According to SevenNet-l3i5+D3(BJ) (machine-learned potential), InSbS (Cm, monoclinic) has a lowest zone-centre optic mode frequency (negative when imaginary) of 35.36 cm⁻¹.
At the rVV10 level, In2SSe2 (C2/m, monoclinic) shows a lowest zone-centre optic mode frequency (negative when imaginary) of 21.81 cm⁻¹.
According to PBEsol, HfFe4Ge6 (I-42m, tetragonal) has a lowest zone-centre optic mode frequency (negative when imaginary) of 63.36 cm⁻¹.
According to MACE-MPA-0+D3(BJ) (machine-learned potential), Ca2HgBr6 (C2/m, monoclinic) has a lowest zone-centre optic mode frequency (negative when imaginary) of 32.33 cm⁻¹.
At the PET-OMat-S+D3(BJ) (machine-learned potential) level, TiSn4S9Se (Cm, monoclinic) shows a lowest zone-centre optic mode frequency (negative when imaginary) of -57.94 cm⁻¹.
At the PBEsol level, Au2Sn3 (R-3c, rhombohedral) shows a lowest zone-centre optic mode frequency (negative when imaginary) of 35.02 cm⁻¹.
At the EAM (force field) level, Ta3W4 (I4/mmm, tetragonal) shows a lowest zone-centre optic mode frequency (negative when imaginary) of 73.88 cm⁻¹.
According to MACE-MPA-0 (machine-learned potential), HfZrCuSi4 (Cmcm) has a lowest zone-centre optic mode frequency (negative when imaginary) of 70.35 cm⁻¹.
At the PBEsol level, FePt2Ni6 (C2/m, monoclinic) shows a lowest zone-centre optic mode frequency (negative when imaginary) of 103.2 cm⁻¹.
At the PET-OMat-S (machine-learned potential) level, InMnVF6 (P312, trigonal) shows a lowest zone-centre optic mode frequency (negative when imaginary) of 63.71 cm⁻¹.
According to EAM (force field), TiPdNiAu (I-4m2, tetragonal) has a lowest zone-centre optic mode frequency (negative when imaginary) of 118.6 cm⁻¹.
According to PBEsol, Sr2PdCuAs2 (P-6m2, hexagonal) has a lowest zone-centre optic mode frequency (negative when imaginary) of 70.46 cm⁻¹.
At the PBEsol level, CaYPt4In2 (P-6m2, hexagonal) shows a lowest zone-centre optic mode frequency (negative when imaginary) of 54.49 cm⁻¹.
According to PBEsol, Pt4Au5 (I4/mmm, tetragonal) has a lowest zone-centre optic mode frequency (negative when imaginary) of 79.45 cm⁻¹.
At the MACE-MPA-0 (machine-learned potential) level, Ni2Cu3Al3 (P-62m) shows a lowest zone-centre optic mode frequency (negative when imaginary) of 69.69 cm⁻¹.
According to PET-OMat-S (machine-learned potential), TaRh2Ga (P4/mmm) has a lowest zone-centre optic mode frequency (negative when imaginary) of 112.2 cm⁻¹.
According to MACE-MPA-0 (machine-learned potential), V2WB6 (P6/mmm, hexagonal) has a lowest zone-centre optic mode frequency (negative when imaginary) of 172.8 cm⁻¹.
At the PBEsol level, Pt5PdCu4 (P4/mmm, tetragonal) shows a lowest zone-centre optic mode frequency (negative when imaginary) of 41.59 cm⁻¹.
At the PET-MAD-S 1.6 (machine-learned potential) level, Au6Ag5In (Immm) shows a lowest zone-centre optic mode frequency (negative when imaginary) of 48.03 cm⁻¹.
At the PBEsol level, Hf2Ta3 (C2/m, monoclinic) shows a lowest zone-centre optic mode frequency (negative when imaginary) of 50.63 cm⁻¹.
At the SevenNet-0 (machine-learned potential) level, La2Zr2O5Te2 (I4/mmm, tetragonal) shows a lowest zone-centre optic mode frequency (negative when imaginary) of 37.34 cm⁻¹.
According to MACE-MPA-0 (machine-learned potential), Ti3CuAl2 (P2/m, monoclinic) has a lowest zone-centre optic mode frequency (negative when imaginary) of 104.3 cm⁻¹.
At the PET-MAD-S 1.6 (machine-learned potential) level, SrPtPoO6 (P312, trigonal) shows a lowest zone-centre optic mode frequency (negative when imaginary) of 101.3 cm⁻¹.
At the PET-OMat-S (machine-learned potential) level, LaMoO4 (C2/c, monoclinic) shows a lowest zone-centre optic mode frequency (negative when imaginary) of 99.25 cm⁻¹.
At the PET-OMAD-S (machine-learned potential) level, La2AsSe (I41/amd, tetragonal) shows a lowest zone-centre optic mode frequency (negative when imaginary) of 52.32 cm⁻¹.
According to PET-OMAD-S (machine-learned potential), Ca5Ag (P4/mmm, tetragonal) has a lowest zone-centre optic mode frequency (negative when imaginary) of 51.06 cm⁻¹.
According to PBEsol, potassium hexafluoroplatinate(V) (KPtF6) (R-3m, rhombohedral) has a lowest zone-centre optic mode frequency (negative when imaginary) of -28.34 cm⁻¹.
At the MACE-MPA-0 (machine-learned potential) level, AuCu2SiS4 (I-42m) shows a lowest zone-centre optic mode frequency (negative when imaginary) of 38.79 cm⁻¹.
At the SevenNet-l3i5 (machine-learned potential) level, RhCo3Ni2 (P3m1, trigonal) shows a lowest zone-centre optic mode frequency (negative when imaginary) of 57.72 cm⁻¹.
At the PBEsol level, MgHfPtZn (F-43m, cubic) shows a lowest zone-centre optic mode frequency (negative when imaginary) of 96.66 cm⁻¹.
According to PET-OMat-S+D3(BJ) (machine-learned potential), CdPSe2S (C2/m, monoclinic) has a lowest zone-centre optic mode frequency (negative when imaginary) of 18.44 cm⁻¹.
At the PBEsol level, Fe2Pt4Ni3 (C2/m, monoclinic) shows a lowest zone-centre optic mode frequency (negative when imaginary) of 86.13 cm⁻¹.